[r2SCAN+rVV10] metal-ferroelectric-metal stack of (001)-oriented P4mm BaTiO3 and Pt(001) electrodes at zero bias, 17 cation planes thick, ending in BaO, fcc Pt strained to fit the film, abrupt single-domain model, with Ca in place of all the outermost cations at its top interface, polarized away from the top interface, reached by spontaneous reversal from the opposite polarity, planes counted from the interface that the polarization points away from (remark: not checked against measurements): N(E_F) in cation plane 13 = 1.4e-06 per eV per cation, N(E_F) in cation plane 14 = 0.00036 per eV per cation, N(E_F) in cation plane 15 = 0.00012 per eV per cation, N(E_F) in cation plane 16 = 0.0061 per eV per cation, N(E_F) in cation plane 17 = 0.017 per eV per cation